Crystal; Symmetry; System; Functional; Remark; Result
tetragonal Ni2Ag2Zn; I4/mmm; -; hybrid DFT (HSE06); -; lowest optical phonon at the zone centre (negative if imaginary) 88.79 cm⁻¹
orthorhombic Sc2HfTe4; Cmmm; (001)-plane biaxial strain: +1%; DFT (r2SCAN); -; lowest optical phonon at the zone centre (negative if imaginary) 33.55 cm⁻¹
MgBiO3; R-3; +2% biaxial strain in the (10-10) plane, other dimensions held; hybrid DFT (HSE06); -; lowest optical phonon at the zone centre (negative if imaginary) 94.15 cm⁻¹
Ba3SeO6; R-3; -; DFT (r2SCAN); -; lowest optical phonon at the zone centre (negative if imaginary) 56.01 cm⁻¹
γ-GaSe; R3m; +4.5% shear strain between [11-20] and [1-100]; PET-OMAD-S+D3(BJ) (machine-learned potential); -; lowest optical phonon at the zone centre (negative if imaginary) 49.91 cm⁻¹
orthorhombic BiCuO4; Cmmm; -; DFT (r2SCAN); -; lowest optical phonon at the zone centre (negative if imaginary) 122.7 cm⁻¹
trigonal Zn2Ga2S5; P-3m1; -; rVV10; -; lowest optical phonon at the zone centre (negative if imaginary) -110.0 cm⁻¹
tetragonal ZrTiRh; P4/nmm; -; DFT (PBEsol); -; lowest optical phonon at the zone centre (negative if imaginary) 93.73 cm⁻¹
trigonal SrLaAg2Sb2; P-3m1; -; SevenNet-l3i5 (machine-learned potential); -; lowest optical phonon at the zone centre (negative if imaginary) 47.10 cm⁻¹
rhombohedral TaS2; R-3m; -0.8% strain applied along the [1-100] axis; HSE06+D3(BJ); -; lowest optical phonon at the zone centre (negative if imaginary) 240.3 cm⁻¹
rhombohedral Ba3Sc4O9; R-3; (11-20) in-plane biaxial strain of +4.5%, no out-of-plane cell relaxation; DFT (PBEsol); -; "lowest optical phonon at the zone centre (negative if imaginary) -31.24 cm⁻¹; mean electronic relative permittivity 4.688; long-wavelength refractive index (mean over directions) 2.165"
hexagonal MoAlB4; P6/mmm; -2.4% strain applied along the [1-100] axis; DFT (r2SCAN); -; lowest optical phonon at the zone centre (negative if imaginary) 135.0 cm⁻¹
monoclinic BAl4Sb5; Cm; -; DFT (PBEsol); -; lowest optical phonon at the zone centre (negative if imaginary) 53.43 cm⁻¹
GaSnSb; P-3m1; -3% uniaxial strain along [1-100]; MACE-MPA-0 (machine-learned potential); -; lowest optical phonon at the zone centre (negative if imaginary) 11.48 cm⁻¹
monoclinic BiAlPAs; Cc; -; DFT (LDA); -; lowest optical phonon at the zone centre (negative if imaginary) 49.11 cm⁻¹
CrO; P42/mmc; -; hybrid DFT (HSE06); "not the ground state; doubtful"; lowest optical phonon at the zone centre (negative if imaginary) 187.5 cm⁻¹
tetragonal Zr2As; I4/mmm; at 8 GPa; DFT (r2SCAN); -; lowest optical phonon at the zone centre (negative if imaginary) 101.0 cm⁻¹
cubic Ni2AuAg; Fm-3m; -; MACE-MPA-0 (machine-learned potential); -; lowest optical phonon at the zone centre (negative if imaginary) 115.0 cm⁻¹
monoclinic In2GaP2Bi; Cm; -; DFT (PBEsol); -; lowest optical phonon at the zone centre (negative if imaginary) 22.90 cm⁻¹
orthorhombic VRh; Cmmm; (100)-plane biaxial strain: +1.5%; DFT (r2SCAN); -; lowest optical phonon at the zone centre (negative if imaginary) 137.1 cm⁻¹
trigonal B4N2PAs; P3m1; [11-20], [0001] shear strain component = +0.75%; DFT (r2SCAN); -; lowest optical phonon at the zone centre (negative if imaginary) 133.4 cm⁻¹
rhombohedral SrNiF6; R-3; -; DFT (PBEsol); -; "lowest optical phonon at the zone centre (negative if imaginary) 98.69 cm⁻¹; mean electronic relative permittivity 3.033; long-wavelength refractive index (mean over directions) 1.742"
CrB-type YGe; -; -; DFT (r2SCAN); -; lowest optical phonon at the zone centre (negative if imaginary) 109.0 cm⁻¹
tetragonal ScLa2Ga3; P4/mmm; -; AM05; -; lowest optical phonon at the zone centre (negative if imaginary) 66.77 cm⁻¹
tetragonal Zn2SSe; I-42d; (110)-plane biaxial strain: -1%; DFT (PBEsol); -; lowest optical phonon at the zone centre (negative if imaginary) 74.67 cm⁻¹
cubic Nb3CrC4; Pm-3m; -; HISS; -; lowest optical phonon at the zone centre (negative if imaginary) 210.0 cm⁻¹
orthorhombic CdMg3SeTe3; Amm2; -; PBEsol+D3(BJ); -; "lowest optical phonon at the zone centre (negative if imaginary) 30.16 cm⁻¹; mean electronic relative permittivity 6.099; long-wavelength refractive index (mean over directions) 2.470"
hexagonal HfN; P-62m; -; hybrid DFT (HSE06); -; lowest optical phonon at the zone centre (negative if imaginary) 108.0 cm⁻¹
tetragonal YTaAs; I4/mmm; -; DFT (PBEsol); -; lowest optical phonon at the zone centre (negative if imaginary) 120.5 cm⁻¹
hexagonal NiGe; P63/mmc; -; DFT (PBEsol); -; lowest optical phonon at the zone centre (negative if imaginary) 172.4 cm⁻¹
monoclinic Ag2MgGeSe2Te2; C2; at the lattice parameters of Ag2CdGeSe2Te2; DFT (r2SCAN); -; lowest optical phonon at the zone centre (negative if imaginary) 35.51 cm⁻¹
AgMn2InTe4; I-42m; -1.5% biaxial strain in the (001) plane; hybrid DFT (HSE06); -; lowest optical phonon at the zone centre (negative if imaginary) 38.45 cm⁻¹